LaCuOTe (lanthanum copper oxytelluride) (space group P4/nmm, #129); PET-OMAD-S+D3(BJ) (machine-learned potential) (remark: doubtful: it relaxed to a cell whose proportions differ from the given one's by over 8%); frequency of the lowest Γ-point optical mode (negative values denote imaginary frequencies): 14.32 cm-1
ScSbSeSTe, sheet; GLLB-SC; electron band mass: 0.42 m0